CaBa2GeTe4 [P2/m, #10] / GGA-PBEsol / formation energy -1.26 eV atom⁻¹